At the r2SCAN level, CsMgF3 (cesium magnesium fluoride) (space group P6_3/mmc) shows an occupied Cs p-band center of -4.30 eV.
According to r2SCAN, CsNaZrF6 (space group Cmc21) has an occupied Cs p-band center of -3.96 eV.